{"formula": "WCrB", "sg": "Pnma", "case": "neutral Cr-on-W antisite, 24-atom cell", "xc": "DFT-PBEsol", "mean density of states in a window of roughly ±0.4 eV centred on EF [states/eV per atom]": 0.708}
{"formula": "delta-AuSn", "case": "palladium at the tin position, 12.5% Pd-doped", "xc": "vdW-DF3-opt2", "mean density of states in a window of roughly ±0.4 eV centred on EF [states/eV per atom]": 0.400}
{"formula": "YIrSi", "sg": "Pnma, #62", "case": "hafnium at the yttrium position, 25% Hf-doped", "xc": "r²SCAN+SOC", "mean density of states in a window of roughly ±0.4 eV centred on EF [states/eV per atom]": 0.365}
{"formula": "Nb2Mn3Rh", "sg": "P63/mmc", "case": "neutral Nb-on-Rh antisite, 36-atom cell", "xc": "AM05", "mean density of states in a window of roughly ±0.4 eV centred on EF [states/eV per atom]": 1.179}
{"formula": "WMo2Al", "sg": "Fm-3m, #225", "case": "neutral aluminum antisite on the molybdenum site, supercell of 32 atoms", "xc": "DFT (LDA)", "mean density of states in a window of roughly ±0.4 eV centred on EF [states/eV per atom]": 0.866}
{"formula": "Ca2Nb3O8", "sg": "C2/m", "case": "Bi substituting for Nb (site 2 of 2), 1 in 6", "xc": "r²SCAN+SOC", "remark": "doubtful: the average over energy may be far from the value at the Fermi level itself, and can even change the other way", "mean density of states in a window of roughly ±0.4 eV centred on EF [states/eV per atom]": 0.232}
{"formula": "ScAg2O4", "sg": "I41/a", "xc": "DFT-PBEsol", "mean density of states in a window of roughly ±0.4 eV centred on EF [states/eV per atom]": 0.502}
{"formula": "Ag9Zn2Ga", "sg": "P4/mmm", "case": "In substituting for Zn, 1 in 4", "xc": "r²SCAN-L", "mean density of states in a window of roughly ±0.4 eV centred on EF [states/eV per atom]": 0.300}
{"formula": "Mg3Pt12Ag", "sg": "P4/mmm, #123", "xc": "DFT-HSE06", "mean density of states in a window of roughly ±0.4 eV centred on EF [states/eV per atom]": 0.612}
{"formula": "NbMo3Se4Te4", "sg": "P3m1, #156", "case": "vanadium at the molybdenum position (next to 6 Se), 1 out of 9", "xc": "DFT (LDA)", "mean density of states in a window of roughly ±0.4 eV centred on EF [states/eV per atom]": 0.461}
{"formula": "La3Rh9B2Ge", "sg": "P-3m1, #164", "xc": "SCAN", "mean density of states in a window of roughly ±0.4 eV centred on EF [states/eV per atom]": 0.538}
{"formula": "TiMoCN", "sg": "P-3m1, #164", "case": "niobium at the titanium position (next to 6 N), 1 out of 8", "xc": "DFT-HSE06", "mean density of states in a window of roughly ±0.4 eV centred on EF [states/eV per atom]": 0.352}